Simulation summary

Calculations on hexafluorobutadiene adsorbed on bare W(110) (coverage 0.88 per nm², reacted: split into 3 × F (on W) and C4F3 (on W), 3 C-F bonds opened) with vdW-DF2 (remark: the same calculation in r2SCAN+rVV10 missed its lab check; other products may be lower) yield a reactive adsorption energy from the gas (negative if exothermic) of -7.79 eV.

Calculations on sphalerite-structure GaN:(Ca,Ti) with 4.17 at.% Ca and 4.17 at.% Ti relative to all cations (stress-free, one quasi-random Ga44Ca2Ti2N48 cell) with DFT (LDA) (remark: not checked against measurements) yield an energy relative to the wurtzite phase of 27.7 meV per formula unit.

With DFT-r2SCAN, we obtain for an O atom (bonded to 2 In and 2 Zn at 2.02 to 2.30 Å) in amorphous In-Ga-Zn oxide (In:Ga:Zn = 1:1:4) (defect-free, quenched sample 2) (remark: such values missed their lab check; a learned potential made the glass; the sign means little, as η is near 1) a quadrupole coupling C_Q of ¹⁷O of 3.19 MHz and a field-gradient asymmetry η of 0.97.

Calculations on the recoil ejection of GeH from the surface of H-covered Si0.5Ge0.5(100)(2×1) (two H per dimer, one on each atom) (kick along the outward normal to the group GeH as a whole, which has 2 Ge-Ge and 1 Ge-Si bonds to the surface and whose Ge lies 1.45 Å below the highest atom, 1.22 nm² cell at 0 K, one trajectory after a recoil of 8.735 eV) with r²SCAN molecular dynamics yield a gain in potential energy (at 118.23 fs) of 6.12 eV, a gain in potential energy (at 149.83 fs) of 6.34 eV and a gain in potential energy (at 194.9 fs) of 6.51 eV.

Calculations on iron on the zirconium site in monoclinic ZrO2 [No. 14] (in its lowest form at each charge) with DD-r²SCAN (remark: the spin is unsure; not checked against measurements) yield a transition level above valence band (0/-1) of 1.00 eV, a pressure coefficient of the transition level's height above the valence band (0/-1) of 8 meV/GPa and a pressure coefficient of the transition level's depth below the conduction band (0/-1) of -6 meV/GPa.

With binary-encounter-Bethe (BEB) theory on Hartree-Fock orbitals with an ωB97M-V threshold, we obtain for gaseous Hf(SH)4 (name: tetrakis(sulfanyl)hafnium) (remark: not checked against measurements; Hartree-Fock's electronic state may differ from DFT's) a total electron-impact ionization cross section at 10 eV of 0.0143 Å², a total electron-impact ionization cross section at 12 eV of 1.00 Å², a total electron-impact ionization cross section at 15 eV of 3.97 Å², a total electron-impact ionization cross section at 20 eV of 9.04 Å², a total electron-impact ionization cross section at 30 eV of 15.0 Å² and a total electron-impact ionization cross section at 50 eV of 18.9 Å².

With rev-vdW-DF2, we obtain for an ordered monolayer of the amine C10H6F17N (R-NH2 → RNH2*, R = 1H,1H,2H,2H-perfluorodecyl) on adsorbate-free α-Al2O3(0001) (remark: not checked against measurements; a small difference, which magnifies errors) a reaction energy per added molecule (on going from 2.04 to 2.56 per nm², negative if favourable) of -1.7 eV and a reaction energy per added molecule (on going from 2.56 to 3.41 per nm², negative if favourable) of -1.9 eV.

Calculations on the He–Cd pair (neutral atoms, isolated) (lowest electronic state found, the interaction energy over the bare nuclei's repulsion) with scalar-relativistic r²SCAN (remark: not checked against measurements) yield a screening function (0.3 Å apart) of 0.184, a screening function (0.35 Å apart) of 0.148, a screening function (0.4 Å apart) of 0.119, a screening function (0.45 Å apart) of 0.0968, a screening function (0.5 Å apart) of 0.0793 and a screening function (0.6 Å apart) of 0.0552.

Calculations on a Zn atom (bonded to 4 O and 1 H; to 4 O without the defect; 2.03 Å from the defect) at an O vacancy holding one H (charge +1; as H on metal; the missing O was bonded to 2 Ga and 1 Zn; nearest metals Ga at 1.7 Å, Ga at 1.9 Å, Zn at 2.0 Å, In at 3.2 Å and Zn at 3.4 Å) in amorphous InGaZnO_x (In/Ga/Zn molar ratio 1/1/2) with DFT-r2SCAN (remark: such values missed their lab check; a learned potential made the glass) yield a quadrupole coupling C_Q of ⁶⁷Zn of 14.4 MHz and a field-gradient asymmetry η of 0.43.

Calculations on an O atom (bonded to 2 Ga and 1 Zn; 2.82 Å from the defect) at interstitial H (charge -1; as a hydroxyl; nearest metals Zn at 2.4 Å, Ga at 2.5 Å, Ga at 2.7 Å, Zn at 2.9 Å and Zn at 2.9 Å) in amorphous InGaZnO4 with DFT-r2SCAN (remark: such values missed their lab check; a learned potential made the glass; it may ionize in a larger cell; metals trap two of the electrons, and in HSE06 such forms are almost never as stable as charge +1) yield a quadrupole coupling C_Q of ¹⁷O of 4.14 MHz and a field-gradient asymmetry η of 0.71.

With a collision-limit estimate on r²SCAN-D4//PBE0-D3(BJ) with Lindemann falloff, we obtain for the gas-phase reaction CH3CH(CH3)CH2CH(CH3)CH3 → CH3CH(CH2)CH3 + CH3CHCH3 (remark: not checked against measurements) a log10 of an upper bound on the rate constant in s⁻¹ (300 °C, in 100 Pa of N2) of -7.7.

Calculations on the band of the N-C stretch of CH3 bonded to N (mixed with the N-C stretch of CH2 bonded to C and N; skeletal bend at Hf bonded to three N and O; the 2nd highest in wavenumber of 3 such; one mode per cell) at the reacting site after the step O-H* + Hf(NEtMe)4 → O-Hf(NEtMe)3* + HNEtMe on amorphous SiO2 slab bearing 4.1 OH per square nanometer of surface (1.5 nm² cell) with rev-vdW-DF2 (remark: such values missed their lab check in r2SCAN+rVV10; one small patch, and a learned potential made the glass; the product may have lower forms) yield a harmonic wavenumber of 1113 cm-1.